bare Ru(0001) slab, reacted trisilylamine (split into H6NSi3 (on Ru) and 3 × H (on Ru)), 0.99 nm⁻² coverage
functional: r²SCAN on r²SCAN+rVV10 geometries
remark: other products may be lower
work function of the adsorbate-covered surface: 4.69 eV

bare Ir(111) slab, adsorbed product of the step HfCl4 → HfCl3* + Cl*, 0.98 nm⁻² coverage
functional: r²SCAN on r²SCAN+rVV10 geometries
remark: the product may have lower forms
work function of the adsorbate-covered surface: 5.64 eV